## Al₂Ni₂CoTi, thin (010)-oriented layer, ca. 12 Å thick, in the ordered crystal's own setting, outermost Al sites occupied by Si
DFT (PBEsol) results
mean nearest-neighbour distance: 2.440 Å
out-of-plane distance between the outermost atoms: 10.18 Å
shortest interatomic distance between a substituted site and the remainder of the film: 2.388 Å

## WV₉ (No. 11), (010) face, t_film = 8.4 Å
r2SCAN meta-GGA results
mean nearest-neighbour distance: 2.472 Å
z_max − z_min of the slab's atomic positions: 6.266 Å
shortest interatomic contact: 2.450 Å

## Ga₃NiRh₂Zr₃ (No. 189), (10-10) face, t_film = 12.3 Å
r2SCAN meta-GGA results
mean nearest-neighbour distance: 2.596 Å
z_max − z_min of the slab's atomic positions: 10.61 Å
shortest interatomic contact: 2.477 Å

## Ga₂IrBa (No. 194), (10-10) face, t_film = 11.1 Å
r2SCAN meta-GGA results
mean nearest-neighbour distance: 2.702 Å
z_max − z_min of the slab's atomic positions: 9.882 Å
shortest interatomic contact: 2.462 Å

## Ga₃In₂P₅ (No. 119), (100) face, t_film = 5.9 Å
HSE06 hybrid DFT results
mean nearest-neighbour distance: 2.412 Å
z_max − z_min of the slab's atomic positions: 4.602 Å
shortest interatomic contact: 2.353 Å

## In₃Pd₄Mg₂ (No. 164), (11-20) face, t_film = 6.8 Å
r2SCAN meta-GGA results
mean nearest-neighbour distance: 2.701 Å
z_max − z_min of the slab's atomic positions: 5.259 Å
shortest interatomic contact: 2.614 Å

## ZnSc₄ (No. 139), (101) face, t_film = 6.4 Å
r2SCAN meta-GGA results
mean nearest-neighbour distance: 2.829 Å
z_max − z_min of the slab's atomic positions: 4.999 Å
shortest interatomic contact: 2.577 Å

## InZnAgPd (No. 216), (110) face, t_film = 9.0 Å
r2SCAN meta-GGA results
mean nearest-neighbour distance: 2.705 Å
z_max − z_min of the slab's atomic positions: 7.742 Å
shortest interatomic contact: 2.586 Å

## PdRuLaSi₂ (No. 119), (100) face, t_film = 12.3 Å
r2SCAN meta-GGA results
mean nearest-neighbour distance: 2.510 Å
z_max − z_min of the slab's atomic positions: 10.89 Å
shortest interatomic contact: 2.318 Å

## CuAgY (No. 107), (110) face, t_film = 10.0 Å
r2SCAN meta-GGA results
mean nearest-neighbour distance: 2.776 Å
z_max − z_min of the slab's atomic positions: 7.849 Å
shortest interatomic contact: 2.719 Å

## Zr5Ru (P4/mmm), (110) surface, 6.9 Å film
r2SCAN meta-GGA results
mean nearest-neighbour distance: 2.894 Å
z_max − z_min of the slab's atomic positions: 4.593 Å
shortest interatomic contact: 2.697 Å

## YScAu2Ge2 (P3m1), (11-20) surface, 6.5 Å film
r2SCAN meta-GGA results
mean nearest-neighbour distance: 2.690 Å
z_max − z_min of the slab's atomic positions: 5.000 Å
shortest interatomic contact: 2.572 Å

## AgV₃S₆ (No. 148), (11-20) face, t_film = 8.2 Å
DFT (PBEsol) results
mean nearest-neighbour distance: 2.267 Å
z_max − z_min of the slab's atomic positions: 7.699 Å
shortest interatomic contact: 2.156 Å

## Bi₂Ba₄O (No. 107), (100) face, t_film = 13.0 Å
r2SCAN meta-GGA results
mean nearest-neighbour distance: 2.997 Å
z_max − z_min of the slab's atomic positions: 11.12 Å
shortest interatomic contact: 2.580 Å

## BaSnO3 (C2/c), (001) surface, 11.0 Å film
r2SCAN meta-GGA results
mean nearest-neighbour distance: 2.115 Å
z_max − z_min of the slab's atomic positions: 10.62 Å
shortest interatomic contact: 1.959 Å

## Y₂Fe₂CSn₂ (No. 12), (010) face, t_film = 8.1 Å
DFT (PBEsol) results
mean nearest-neighbour distance: 2.165 Å
z_max − z_min of the slab's atomic positions: 6.674 Å
shortest interatomic contact: 1.736 Å

## MgVGe (P4/nmm), (100) surface, 3.8 Å film
DFT (PBEsol) results
mean nearest-neighbour distance: 2.527 Å
z_max − z_min of the slab's atomic positions: 1.968 Å
shortest interatomic contact: 2.412 Å

## C49 hafnium digermanide, (110) face, t_film = 14.7 Å
r2SCAN meta-GGA results
mean nearest-neighbour distance: 2.634 Å
z_max − z_min of the slab's atomic positions: 13.16 Å
shortest interatomic contact: 2.549 Å

## FeSc₂C₂ (No. 12), (010) face, t_film = 9.2 Å
r2SCAN meta-GGA results
mean nearest-neighbour distance: 2.019 Å
z_max − z_min of the slab's atomic positions: 7.062 Å
shortest interatomic contact: 1.864 Å

## Ga₃AgBa (No. 107), (100) face, t_film = 6.7 Å
r2SCAN meta-GGA results
mean nearest-neighbour distance: 2.775 Å
z_max − z_min of the slab's atomic positions: 4.796 Å
shortest interatomic contact: 2.535 Å

## Na2CuF4 (P21/c), (010) surface, 9.2 Å film
r2SCAN meta-GGA results
mean nearest-neighbour distance: 1.997 Å
z_max − z_min of the slab's atomic positions: 8.063 Å
shortest interatomic contact: 1.898 Å

## GaInPSb (No. 8), (010) face, t_film = 6.3 Å
r2SCAN meta-GGA results
mean nearest-neighbour distance: 2.481 Å
z_max − z_min of the slab's atomic positions: 5.164 Å
shortest interatomic contact: 2.325 Å

## CoRuZrHf (No. 216), (110) face, t_film = 9.0 Å
r2SCAN meta-GGA results
mean nearest-neighbour distance: 2.690 Å
z_max − z_min of the slab's atomic positions: 6.978 Å
shortest interatomic contact: 2.614 Å

## PdBa₂Ge, thin (11-20)-oriented layer, ca. 9 Å thick, in the ordered crystal's own setting, outermost Pd sites occupied by Pt
DFT (PBEsol) results
mean nearest-neighbour distance: 2.825 Å
out-of-plane distance between the outermost atoms: 6.877 Å
shortest interatomic distance between a substituted site and the remainder of the film: 2.492 Å

## CuMgBaAs₂ (No. 119), (100) face, t_film = 6.3 Å
r2SCAN meta-GGA results
mean nearest-neighbour distance: 2.625 Å
z_max − z_min of the slab's atomic positions: 4.903 Å
shortest interatomic contact: 2.335 Å

## TaMo6 (R-3m), (0001) surface, 12.7 Å film
r2SCAN meta-GGA results
mean nearest-neighbour distance: 2.651 Å
z_max − z_min of the slab's atomic positions: 11.46 Å
shortest interatomic contact: 2.528 Å

## GaAuZr (No. 62), (010) face, t_film = 8.0 Å
r2SCAN meta-GGA results
mean nearest-neighbour distance: 2.643 Å
z_max − z_min of the slab's atomic positions: 6.628 Å
shortest interatomic contact: 2.495 Å

## Ga₂InRhSc₄ (No. 166), (10-10) face, t_film = 6.8 Å
r2SCAN meta-GGA results
mean nearest-neighbour distance: 2.733 Å
z_max − z_min of the slab's atomic positions: 5.778 Å
shortest interatomic contact: 2.508 Å

## ZrCr2Al4 (I4/mmm), (101) surface, 7.9 Å film
r2SCAN meta-GGA results
mean nearest-neighbour distance: 2.464 Å
z_max − z_min of the slab's atomic positions: 6.534 Å
shortest interatomic contact: 2.107 Å

## Al₅CuCo₂Ru₂ (No. 123), (110) face, t_film = 8.4 Å
r2SCAN meta-GGA results
mean nearest-neighbour distance: 2.462 Å
z_max − z_min of the slab's atomic positions: 6.624 Å
shortest interatomic contact: 2.366 Å

## AlIn₄PSb₄ (No. 44), (100) face, t_film = 8.9 Å
HSE06 hybrid DFT results
mean nearest-neighbour distance: 2.647 Å
z_max − z_min of the slab's atomic positions: 7.611 Å
shortest interatomic contact: 2.346 Å

## double perovskite ReInSr₂O₆, (010) face, t_film = 11.5 Å
HSE06 hybrid DFT results
mean nearest-neighbour distance: 2.049 Å
z_max − z_min of the slab's atomic positions: 10.82 Å
shortest interatomic contact: 1.775 Å